Calculated properties

Calculations on CoAl3 in P63/mmc (ε_[0001] = +0.75%, uniaxial) with HSE12s yield a DOS near E_F (about ±0.2 eV) of 0.144 states/eV per atom, a strain energy per atom of 0.710 meV per atom and a uniaxial stress (tension positive) of 2.241 GPa.
Calculations on VRuFe2 in P4/mmm with RPA@PBEsol (remark: doubtful: it includes the strain energy of another functional's geometry) yield a ΔE_f of -0.01 eV atom⁻¹.